With DFT (r2SCAN), we obtain for Pb6S5Se [C2/m] (pressure: 4 GPa) a lattice constant a of 18.14 Å, a lattice constant b of 4.164 Å, a lattice constant c of 8.324 Å, a density of 8.044 g/cm³, a mean distance to the nearest neighbour of 2.920 Å and a shortest distance from Pb to its first shell of neighbours of 2.902 Å.